Computed values

Formula & System & Method & Remark & Segregation energy from the same sort of site in bulk TiSi2 (negative if bound) (most stable site) [eV] \\
\hline
Mn substituting for Ti at the (011) twin boundary in C54 TiSi2 & 0.88 solute atoms per nm², with a the shortest axis and c the longest & DFT (r2SCAN) & not checked against measurements; the solute's site lies off the boundary plane & 0.03 \\